Formula, Space group, System, Theory, Remark, "Near-Fermi-level density of states (DOS, window half-width ≈ 0.4 eV) [states/eV per atom]"
BaLaCuBO₅, P4bm, "In(Cu), 1 in 4", GGA-PBE, -, 0.046
Hf₇ZrC₄N₄, Fmm2, -, GGA-PBEsol, -, 0.200
rock-salt ScN, Fm-3m, "neutral C interstitial, 32-atom cell", DFT-LDA, -, 0.127
MgPtO₂ (magnesium platinum oxide), R-3m, -, GGA-PBE, -, 0.731
half-Heusler CdCuSb, -, "Cd(Cu)⁰, 24-atom cell", GGA-PBE, "doubtful: the k-mesh, or the interpolation on it, may be too coarse", 0.292
CoNi₃Si₈ (cobalt nickel silicide), C2/m, -, PW91, -, 0.232
C16 Zr₂Ni, -, -, GGA-PBEsol, -, 1.179
Sn₅Ge₁₁ (tin germanide), Pmm2, "As(Ge) (site 3 of 7), 9.09% As", GGA-PBEsol, doubtful, 0.198